Simulation summary

am-InGaZnO<sub>4</sub>, Zn atom (bonded to 4 O; 3.88 Å from the defect) at interstitial H (charge -1; as a hydroxyl; nearest metals Zn at 2.4 Å, Zn at 2.5 Å, Ga at 2.5 Å, Ga at 2.5 Å and In at 2.8 Å)
functional: HSE06 on r²SCAN geometries
remark: such values missed their lab check; a learned potential made the glass; metals trap two of the electrons, and in HSE06 such forms are almost never as stable as charge +1
⁶⁷Zn quadrupole coupling C_Q (eQV_zz/h): 15.8 MHz